| crystal | space group | functional | net magnetic moment [μB per atom] |
|---|---|---|---|
| SrAu2 | P6/mmm | GGA-PBE | 0.0 |
| hexagonal PtMg2Si | P63/mmc, no. 194 | GGA-PBE | 0.0 |
| rhombohedral Ca4P2Te | R-3m, no. 166 | r2SCAN+rVV10 | 0.0 |
| orthorhombic NbAg2SbO6 | Imma, no. 74 | r²SCAN | 0.0 |